formula  case  method  remark  result
gas-phase reaction Zr(NMe2)3(OMe) → Zr(NMe2)2(OMe) + NMe2  -  CCSD(T)//PBE0-D3(BJ)  not checked against measurements  bond dissociation enthalpy at 298 K 368.0 kJ/mol
Ru adatom on Mo(100)  -  r2SCAN+rVV10  this method missed its lab check on barriers; the program warned about an electronic state; the slab's magnetism may be an artefact  hopping diffusion barrier in the easiest direction 1.151 eV
non-crystalline SiO2 with 4.1 surface OH groups per square nanometer  MoCl5 adsorbed on a full inhibitor layer of 2,2,6,6-tetramethyl-3,5-heptanedione (enol) (bound by Hthd + OH* → C11H19O2* + H2O; 1.4 per nm²), in-plane cell area 1.45 nm², pressure of the gas 10 Pa  transition-state theory on optB88-vdW//r2SCAN+rVV10  not checked against measurements; one patch of a glass that a learned potential made; the reference layer relaxed to a lower form; the slab has a lower form; with estimated vibrations  log10 of the equilibrium fractional coverage by the intact molecule, ignoring reactions (400 °C) -7.0
amorphous TiO2 with 4.1 OH per nm²  reaction O-H* + MoCl5 → O-MoCl4* + HCl at a full inhibitor layer of bis(dimethylamino)dimethylsilane (bound by SiMe2(NMe2)2 + H* → SiC4H12N* + C2H7N; 2.0 per nm²), 1.46 nm² cell  r2SCAN+rVV10  one patch of a glass that a learned potential made  reacting H-Cl distance at the transition state 1.46 Å; reacting Mo-O distance at the transition state 1.89 Å; reacting O-H distance at the transition state 1.30 Å; reacting Mo-Cl distance at the transition state 2.88 Å
Ni_Pt defect in a free-standing 1T-PtS2 monolayer  -  HSE06  such values missed their lab check  transition level above valence band (-1/-2) 2.77 eV; transition level below conduction band (-1/-2) -0.08 eV; transition level relative to the vacuum level (-1/-2) -4.25 eV
surface reaction CH3N* → CH2N* + H* on the Si-terminated MnP-type RhSi(011) surface (axes b < a < c)  -  optB88-vdW//rev-vdW-DF2  not checked against measurements  reaction energy (each species adsorbed separately) -0.18 eV
clean (110) surface of NiAl  Cl atom (bonded to Al and 2 Ni of the surface) of reacted SiCl4 (split into Cl3Si (on Al and Ni) and Cl (on Al and Ni)), coverage = 1.08/nm2  RPBE ΔSCF on r2SCAN+rVV10 geometries  its lab check passed, but had no case like this; other products may be lower  core-level Cl 2p3/2 binding energy (from the Fermi level, calibrated to one measured line) 198.90 eV
Cl on As's site in free-standing monolayer arsenene (buckled honeycomb)  -  HSE06  -  most stable charge with Fermi level in mid gap 0.00 e; highest stable charge 0.00 e; lowest stable charge -1 e